DFT results

The reaction PH3(g) → PH2* + H* (dissociative adsorption; PH2 goes to the Ga atom and H to the Ge atom) at the two atoms of one dimer (bare Ge and bare Ga) on 2×1 reconstruction of the clean Ge(001) surface (cell cross-section 2.56 nm² parallel to the surface) was studied in RPBE//r2SCAN+rVV10 (remark: not checked against measurements), where its reaction energy relative to the separated reactants equals -0.53 eV.
Within optB88-vdW//r2SCAN+rVV10, the reaction [C2F3O2]* + Hf(NMe2)4 → NMe2* + [C2F3O2]Hf(NMe2)3 (Hf(NMe2)4 = tetrakis(dimethylamido)hafnium) at a full inhibitor layer of CF3COOH (bound by CF3COOH + NH2* → C2O2F3* + NH3; 3.4 per nm²) on amorphous Si3N4 with 4.3 NH2 and 4.3 NH per nm² (1.16 nm² cell) (remark: not checked against measurements; its edge-sharing tetrahedra may be unusually reactive; one patch of a glass that a learned potential made; the slab has a lower form) is found to have a reaction energy from the separated reactants to the adsorbed products of -1.72 eV and an overall reaction energy, separated reactants to separated products of -0.96 eV.
Within r2SCAN+rVV10//rev-vdW-DF2, the elementary step Mo(CO)* + * → Mo* + CO* on Mo(110) (remark: this method puts whole depositions too far uphill) is found to have a ΔE_rxn (species adsorbed separately) of 0.17 eV.
Within r2SCAN+rVV10//rev-vdW-DF2, the reaction CHC* → C2* + H* on Si-terminated TiSi(210) (axes b < c < a) (remark: not checked against measurements) is found to have a ΔE_rxn (species adsorbed separately) of 0.48 eV.